cubic hafnium monoboride
functional: DFT (PBEsol)
remark: without LO-TO splitting
highest Γ-point phonon frequency: 473 cm⁻¹